DFT results

At the DFT-LDA level, BaIrGe(100) in P4/nmm (thickness t = 8.4 Å) (remark: doubtful) shows a mean density of states in a window of roughly ±0.2 eV centred on E$_{F}$ of 0.427 states/eV per atom.
According to HSE06 hybrid DFT, Cs$_{2}$VOF$_{5}$(100) in I4mm (thickness t = 12.4 Å) (remark: doubtful: the run may have ended in a false, metastable or unconverged electronic or spin state) has a valence band maximum below the vacuum level of 9.01 eV.
According to r2SCAN+D3(BJ), the (001) surface of Sr2Ga3 in Cmcm (6.5 Å film) has a surface energy γ of 0.99 J/m^2.
According to SevenNet-0 (machine-learned potential), Sc$_{2}$Ni$_{6}$Ge in C2/m has a formation enthalpy of -0.48 eV per atom.
According to rMGGAC, K$_{2}$SbBr$_{5}$(100) in C2 (thickness t = 11.8 Å) has a valence band maximum below the vacuum level of 6.34 eV.
According to GGA-PBEsol, a (010) thin film of AgOF (~10 Å thick, indexed on the ordered crystal's axes) (remark: doubtful: the cell's symmetry or starting geometry may have kept it from a lower structure) has a valence band maximum below the vacuum level of 5.66 eV.
According to r2SCAN meta-GGA, NaLi$_{3}$Mn$_{2}$Br$_{4}$Cl$_{4}$ in Pm has a bulk modulus B$_{0}$ of 23 GPa.
At the HSE06 hybrid DFT level, neutral B in an interstitial position in Pt$_{8}$Ag in I4/mmm (supercell size: 27 atoms, chemical potential limit: Pt-rich) (remark: doubtful: it includes the strain energy of another functional's geometry) shows an E$_{f}$ of -0.79 eV.
At the GAM level, Sc6Fe3Zn3BC2 in C2/m (remark: doubtful: it includes the strain energy of another functional's geometry) shows an energy relative to the composition-weighted average of Sc$_{2}$FeZnC and Sc$_{2}$FeZnB in their P4/mmm forms of 5.253 meV per atom.
At the vdW-DF2 level, Ta$_{3}$Nb$_{4}$C$_{7}$ in R-3m shows a mean density of states in a window of roughly ±0.4 eV centred on E$_{F}$ of 0.351 states/eV per atom.
According to HSE12s, Fe$_{4}$Al$_{3}$B$_{2}$ in P4/mmm has a mean density of states in a window of roughly ±0.4 eV centred on E$_{F}$ of 0.140 states/eV per atom.
At the r2SCAN meta-GGA level, Ta$_{3}$WO$_{6}$ in R3 shows a cell parameter a of 4.814 Å and a length of lattice vector c of 16.82 Å.
According to r2SCAN+rVV10, ScAgGa(11-20) in P6$_{3}$/mmc (thickness t = 6.7 Å) has a theoretical bandgap of 0.00 eV.
At the r2SCAN meta-GGA level, a neutral Mo-on-Ru antisite (8-fold site) in Mo$_{2}$Ru$_{4}$CuAl in R-3m (32-atom simulation cell) shows an average outward relaxation of the first-neighbor shell around the defect of 0.009 Å and a max. displacement of host atoms of 0.021 Å.
According to EAM (force field), Pd$_{8}$Ag in I4/mmm (remark: without LO-TO splitting) has an ω$_{max}$(Γ) of 185 cm⁻¹.
According to HSE06 hybrid DFT, a neutral W vacancy in ordered W$_{0.8}$Mo$_{0.2}$ in I4/m (25-atom simulation cell) has a mean density of states in a window of roughly ±0.4 eV centred on E$_{F}$ of 0.421 states/eV per atom.
At the PET-OMat-S (machine-learned potential) level, CoNiB$_{2}$ in Pmc2$_{1}$ shows an aggregate shear-wave velocity V$_{S}$ of 4.030 km/s and an elastic-constant Debye temperature T$_{D}$ of 674.6 K.
At the r2SCAN meta-GGA level, In$_{3}$P$_{2}$As in C2 shows a cell parameter a of 13.36 Å, a lattice parameter b of 5.970 Å and a length of lattice vector c of 8.451 Å.
According to HSEsol, MgIr$_{8}$(100) in I4/mmm (thickness t = 8.2 Å) has a theoretical bandgap of 0.00 eV.
According to DFT-LDA, a neutral Al vacancy (next to 4 P) in Ga$_{2}$Al$_{2}$P$_{3}$As in P3m1 (32-atom simulation cell) (remark: doubtful: the moment doesn't fit the electron count, so bands are partly filled on this k-mesh) has a cell spin magnetic moment of 1.104 μB and a highest spin magnetic moment among all atomic sites of 0.421 μB.
According to r2SCAN meta-GGA, the (110) surface of Cu5Al4 in I4/mmm (11.1 Å film) has a mean density of states in a window of roughly ±0.2 eV centred on E$_{F}$ of 0.386 states/eV per atom.
According to EAM (force field), TaCo in P6$_{3}$/mmc has a volume per atom of 14.3 Å³/atom.
According to r2SCAN meta-GGA, a neutral Rh vacancy in MgRhCo$_{2}$C in P4/mmm (30-atom supercell, referenced to the pure elements) (remark: doubtful) has an E$_{f}$ of 1.39 eV.
At the r2SCAN meta-GGA level, a neutral B interstitial in BaZnIn3 in I4mm (25-atom cell, from the pure elements) shows an E$_{f}$ of 2.70 eV.